Simulation summary

Compound	Case	lab value	Theory	Remark	Calculated widest gap near the Fermi level [eV]
corundum-type In2O3	iridium at the indium position (IrIn), 1/12 substitution	undoped In2O3 (corundum type, R-3c): band gap 3.0 eV (approximate)	M05-2X	doubtful	4.759